HSE run on NbRhSi in Pnma, Pt substituting for Rh, 1 in 8 finished: density of states within about 0.4 eV of the Fermi energy = 0.254 states/eV per atom
GGA-PBEsol run on Zr6TiBi2 in P31m, neutral Zr-on-Bi antisite, 27-atom cell finished: density of states within about 0.4 eV of the Fermi energy = 0.925 states/eV per atom
GGA-PBEsol run on WPd2Ag in P4/mmm, neutral Pd vacancy, 32-atom cell finished: density of states within about 0.4 eV of the Fermi energy = 0.553 states/eV per atom
r²SCAN run on rutile VO₂, Si_O defect, 12.5% Si substitution (remark: doubtful: the cells may differ in a second way, such as a distortion that only some of them made, so their differences needn't come from the stated change) finished: density of states within about 0.4 eV of the Fermi energy = 0.328 states/eV per atom, spin polarisation of the electronic states near the Fermi level = 99.63 %, total spin moment m_s of the cell = 8 μ_B, largest atomic spin magnetic moment = 2.036 μ_B
HSE run on Zr₅TaGe₄ in P4/m, #83, neutral Geᵢ defect, 30-site supercell finished: density of states within about 0.4 eV of the Fermi energy = 0.390 states/eV per atom
HSE run on Hf₂NbVN₄ in Cm, #8, neutral Vac_N defect (next to 4 Hf, 1 Nb and 1 V), 32-site supercell finished: density of states within about 0.4 eV of the Fermi energy = 0.188 states/eV per atom
r²SCAN run on In4Au3SnBi in P3m1 finished: density of states within about 0.4 eV of the Fermi energy = 0.340 states/eV per atom
v2-sregTM run on CrPdAs in Pnma, #62 finished: density of states within about 0.4 eV of the Fermi energy = 0.306 states/eV per atom, spin polarisation of the electronic states near the Fermi level = 53.89 %, largest atomic spin magnetic moment = 3.152 μ_B
r2SCAN+rVV10 run on BaCaPt2Ga2 in P-3m1 finished: density of states within about 0.4 eV of the Fermi energy = 0.556 states/eV per atom
HSE run on Hf₅TaW₂C₈ in P2/m, #10 finished: density of states within about 0.4 eV of the Fermi energy = 0.202 states/eV per atom, formation energy referenced to the R3̄m phases of Ta₃WC₄ and Hf₃WC₄ = -23.25 meV atom⁻¹
r²SCAN run on SrMg₄Y₃ in P4/mmm, #123 finished: density of states within about 0.4 eV of the Fermi energy = 0.928 states/eV per atom
GGA-PBEsol run on YB₆ in Pm3̄m, #221, Sn_Y defect, sublattice concentration 1/8 finished: density of states within about 0.4 eV of the Fermi energy = 0.126 states/eV per atom
GGA-PBEsol run on D019 Fe₃Ga, Mn_Fe defect, sublattice concentration 1/18 finished: density of states within about 0.4 eV of the Fermi energy = 0.842 states/eV per atom, spin polarisation of the electronic states near the Fermi level = 4.11 %, total spin moment m_s of the cell = 35.9 μ_B, largest atomic spin magnetic moment = 2.133 μ_B
r²SCAN run on ScV₂B₆ in P6/mmm, #191, Zr_V defect, sublattice concentration 1/12 finished: density of states within about 0.4 eV of the Fermi energy = 0.297 states/eV per atom
rMS-RPBEl run on Pd₈AuSn₂ in Immm, #71 finished: density of states within about 0.4 eV of the Fermi energy = 0.483 states/eV per atom
SCAN+rVV10 run on Li₆FeCl₈ Suzuki phase, Br_Cl defect (6-fold site), 12.5% Br substitution (remark: doubtful: the average over energy may be far from the value at the Fermi level itself, and can even change the other way) finished: density of states within about 0.4 eV of the Fermi energy = 0.280 states/eV per atom
HSE12s run on Mo₃B₂ in P4/mbm, #127 finished: density of states within about 0.4 eV of the Fermi energy = 0.395 states/eV per atom
GFN1-xTB (tight binding) run on Sn₂Si₅C₂Ge₅ in P1, #1, neutral Ge_Sn defect (next to 4 Ge), 28-site supercell finished: density of states within about 0.4 eV of the Fermi energy = 0.138 states/eV per atom
r2SCAN-L run on Sc₈As₄S₃ in C2/m, #12 finished: density of states within about 0.4 eV of the Fermi energy = 0.453 states/eV per atom
r²SCAN run on Hf₂WGa₂ in P4/mbm, #127, neutral W_Hf defect, 30-site supercell finished: density of states within about 0.4 eV of the Fermi energy = 0.451 states/eV per atom
AM05 run on TaMn4Cd in F-43m finished: density of states within about 0.4 eV of the Fermi energy = 1.232 states/eV per atom, spin polarisation of the electronic states near the Fermi level = 27.06 %, largest atomic spin magnetic moment = 0.503 μ_B
vdW-DF3-opt2 run on Y₂VIr₃ in R3̄m, #166 finished: density of states within about 0.4 eV of the Fermi energy = 0.599 states/eV per atom
r²SCAN run on Y4FeZn3 in P4/mmm, Mg substituting for Zn (14-fold site), 1 in 12 (remark: doubtful) finished: density of states within about 0.4 eV of the Fermi energy = 0.830 states/eV per atom, total spin moment m_s of the cell = 6.571 μ_B, largest atomic spin magnetic moment = 3.013 μ_B
optPBE-vdW run on Ta₃Sn in Pm3̄n, #223, Zn_Ta defect, sublattice concentration 1/24 finished: density of states within about 0.4 eV of the Fermi energy = 0.845 states/eV per atom
MVS run on GdCoC in P4₂/mmc, #131 finished: density of states within about 0.4 eV of the Fermi energy = 0.531 states/eV per atom, spin polarisation of the electronic states near the Fermi level = -36.72 %, largest atomic spin magnetic moment = 6.744 μ_B
GGA-PBEsol run on LaCo₂Pt₃ in Cmmm, #65 finished: density of states within about 0.4 eV of the Fermi energy = 1.071 states/eV per atom, spin polarisation of the electronic states near the Fermi level = -47.38 %, Hill shear modulus = 69.49 GPa, Hill Young's modulus E_H = 183.7 GPa, largest atomic spin magnetic moment = 1.674 μ_B, Hill-averaged Poisson ratio = 0.322
HSE run on Mg₅Au₆Ga in C2/m, #12, neutral V_Mg defect (next to 8 Au and 6 Mg), 24-site supercell (remark: doubtful) finished: density of states within about 0.4 eV of the Fermi energy = 0.250 states/eV per atom
r²SCAN run on Hf3IrAl3Si2 in P31m, Sb substituting for Si, 1 in 6 finished: density of states within about 0.4 eV of the Fermi energy = 0.578 states/eV per atom
MS-PBEl run on Y₆InTe₅ in C2/m, #12, neutral V_Y defect (site 1 of 2), 36-site supercell finished: density of states within about 0.4 eV of the Fermi energy = 0.362 states/eV per atom
GGA-PBEsol run on D019 WIr₃ in P6₃/mmc, #194 finished: density of states within about 0.4 eV of the Fermi energy = 0.563 states/eV per atom, Hill shear modulus = 217.8 GPa, Hill Young's modulus E_H = 550.2 GPa, C11 = 691.0 GPa, C12 = 222.7 GPa, C13 = 228.8 GPa
r²SCAN run on TaAl in I41/amd, Ge substituting for Al, 1 in 18 finished: density of states within about 0.4 eV of the Fermi energy = 0.532 states/eV per atom
BEEF-vdW run on Y₂ZnSn in P1̄, #2, In_Sn defect, sublattice concentration 1/8 finished: density of states within about 0.4 eV of the Fermi energy = 0.982 states/eV per atom